Calculations on rhombohedral CdThBr6 [#146] with r2SCAN+D4 yield a D_calc of 4.92 g cm⁻³.
With r2SCAN+rVV10, we obtain for cubic Cs2GeBr6 [#225] a D_calc of 4.52 g cm⁻³, a formation energy ΔEcp relative to the most competing phases of -21 meV/atom and a cohesive energy (E_coh) of 2.91 eV atom⁻¹.
With r2SCAN, we obtain for monoclinic Si5O7Cl6 [#5] a D_calc of 1.74 g cm⁻³, a formation energy ΔEcp relative to the most competing phases of 13 meV/atom and a cohesive energy (E_coh) of 5.19 eV atom⁻¹.
With r2SCAN, we obtain for trigonal Ca4Mn2As2Te3 [#164] a D_calc of 4.43 g cm⁻³, a formation energy ΔEcp relative to the most competing phases of 20 meV/atom and a cohesive energy (E_coh) of 3.93 eV atom⁻¹.
Calculations on rhombohedral (C2H3N)(CNI) [#160] with r2SCAN+D4 yield a D_calc of 2.21 g cm⁻³ and a formation energy ΔEcp relative to the most competing phases of 456 meV/atom.
Calculations on YNi2Sn2 [P4/nmm] with r2SCAN yield a D_calc of 7.72 g cm⁻³, a formation energy ΔEcp relative to the most competing phases of 12 meV/atom, a cohesive energy (E_coh) of 4.49 eV atom⁻¹ and an electronic DOS g(EF) of 0.50 per eV per atom.
With r2SCAN, we obtain for Ca(ClO4)2 [Fddd] a D_calc of 3.02 g cm⁻³, a formation energy ΔEcp relative to the most competing phases of 140 meV/atom and a cohesive energy (E_coh) of 3.12 eV atom⁻¹. When Ca(ClO4)2 (Pbca) is measured, the density is 2.65 g/cm³ (298 K).
Calculations on monoclinic Sr3ScAlP4 [#5] with r2SCAN yield a D_calc of 3.21 g cm⁻³, a formation energy ΔEcp relative to the most competing phases of 51 meV/atom and a cohesive energy (E_coh) of 4.25 eV atom⁻¹.
Calculations on cubic Tl3AlF6 [#225] with r2SCAN yield a D_calc of 7.21 g cm⁻³ and a cohesive energy (E_coh) of 4.22 eV atom⁻¹.
With r2SCAN, we obtain for tetragonal K3CuO2 [#136] a D_calc of 2.81 g cm⁻³, a formation energy ΔEcp relative to the most competing phases of 9 meV/atom and a cohesive energy (E_coh) of 3.21 eV atom⁻¹.
With r2SCAN, we obtain for tetragonal YSc2ZrN4 [#139] a D_calc of 5.48 g cm⁻³, a cohesive energy (E_coh) of 6.68 eV atom⁻¹ and an electronic DOS g(EF) of 0.16 per eV per atom.
With r2SCAN, we obtain for triclinic AlB3O6 [#1] a D_calc of 3.12 g cm⁻³, a formation energy ΔEcp relative to the most competing phases of 82 meV/atom and a cohesive energy (E_coh) of 6.59 eV atom⁻¹.
With r2SCAN, we obtain for hexagonal LuHfTaB6 [#187] a D_calc of 11.23 g cm⁻³, a cohesive energy (E_coh) of 7.12 eV atom⁻¹ and an electronic DOS g(EF) of 0.09 per eV per atom.
With r2SCAN, we obtain for tetragonal K2CoSiO4 [#82] a D_calc of 3.33 g cm⁻³, a formation energy ΔEcp relative to the most competing phases of 6 meV/atom and a cohesive energy (E_coh) of 5.00 eV atom⁻¹.
With r2SCAN+rVV10, we obtain for tetragonal ZrNTe [#129] a D_calc of 5.87 g cm⁻³, a formation energy ΔEcp relative to the most competing phases of 179 meV/atom, a cohesive energy (E_coh) of 5.67 eV atom⁻¹ and an electronic DOS g(EF) of 0.25 per eV per atom.
Calculations on rhombohedral ZnMn3O6 [#146] with r2SCAN yield a D_calc of 5.51 g cm⁻³ and a cohesive energy (E_coh) of 4.80 eV atom⁻¹.
With r2SCAN+U+rVV10, we obtain for RbVWBr6 [P3] a D_calc of 4.45 g cm⁻³.
Calculations on orthorhombic YCrB4 [#65] with PBE yield a D_calc of 5.22 g cm⁻³, a cohesive energy (E_coh) of 6.22 eV atom⁻¹ and an electronic DOS g(EF) of 0.05 per eV per atom. In the lab, YCrB4 (YCrB4 type, Pbam) shows a density of 5.14 g/cm³.
Calculations on orthorhombic CmBO3 [#62] with r2SCAN+rVV10 yield a D_calc of 8.87 g cm⁻³, a formation energy ΔEcp relative to the most competing phases of -48 meV/atom and a cohesive energy (E_coh) of 7.03 eV atom⁻¹.
Calculations on TiNb2O3 [P4/mmm] with r2SCAN yield a D_calc of 6.47 g cm⁻³, a formation energy ΔEcp relative to the most competing phases of 20 meV/atom, a cohesive energy (E_coh) of 6.75 eV atom⁻¹ and an electronic DOS g(EF) of 0.20 per eV per atom.
With PBE, we obtain for hexagonal Ta2Ir2B7 [#187] (no spin) a D_calc of 12.56 g cm⁻³, a cohesive energy (E_coh) of 7.19 eV atom⁻¹ and an electronic DOS g(EF) of 0.42 per eV per atom.
Calculations on Cu3FeS8 [R-3] with PBE yield a D_calc of 4.49 g cm⁻³, a formation energy ΔEcp relative to the most competing phases of 38 meV/atom, a cohesive energy (E_coh) of 3.53 eV atom⁻¹ and an electronic DOS g(EF) of 0.38 per eV per atom. Experiment gives Cu3FeS8 (fukuchilite, Pa-3) a density of 4.86 g/cm³ (natural mineral, intergrown with pyrite and covellite).
Calculations on tetragonal SrSiAs2 [#122] with r2SCAN+rVV10 yield a D_calc of 4.40 g cm⁻³, a formation energy ΔEcp relative to the most competing phases of 26 meV/atom and a cohesive energy (E_coh) of 3.98 eV atom⁻¹.
Calculations on orthorhombic CaFe2O4 [#20] with r2SCAN+U yield a D_calc of 3.38 g cm⁻³ and a formation energy ΔEcp relative to the most competing phases of 103 meV/atom. In the lab, CaFe2O4 (Pnma) shows a density of 4.81 g/cm³.
Calculations on orthorhombic BaPt2O3 [#65] with r2SCAN+rVV10 yield a D_calc of 9.82 g cm⁻³, a formation energy ΔEcp relative to the most competing phases of 312 meV/atom and a cohesive energy (E_coh) of 5.01 eV atom⁻¹.
With r2SCAN+U, we obtain for trigonal SrCrO3 [#152] a D_calc of 5.58 g cm⁻³.
With r2SCAN, we obtain for orthorhombic AuTl2 [#62] a D_calc of 12.51 g cm⁻³, a cohesive energy (E_coh) of 2.56 eV atom⁻¹ and an electronic DOS g(EF) of 0.358 per eV per atom.
With r2SCAN+U, we obtain for cubic Cu3Mn5O12 [#204] a D_calc of 5.91 g cm⁻³ and a formation energy ΔEcp relative to the most competing phases of 47 meV/atom.
Calculations on VFeB2 [Imma] with r2SCAN yield a D_calc of 6.24 g cm⁻³, a formation energy ΔEcp relative to the most competing phases of 65 meV/atom, a cohesive energy (E_coh) of 5.99 eV atom⁻¹ and an electronic DOS g(EF) of 0.43 per eV per atom.
Calculations on tetragonal TlAgTe [#129] with r2SCAN yield a D_calc of 8.19 g cm⁻³, a formation energy ΔEcp relative to the most competing phases of 8 meV/atom and a cohesive energy (E_coh) of 2.66 eV atom⁻¹.
With r2SCAN, we obtain for BaPa2O6 [R32] a D_calc of 7.11 g cm⁻³, a formation energy ΔEcp relative to the most competing phases of 104 meV/atom and a cohesive energy (E_coh) of 7.19 eV atom⁻¹.
Calculations on cubic NaReO3 [#227] with r2SCAN yield a D_calc of 6.49 g cm⁻³, a formation energy ΔEcp relative to the most competing phases of 142 meV/atom, a cohesive energy (E_coh) of 5.16 eV atom⁻¹ and an electronic DOS g(EF) of 0.25 per eV per atom.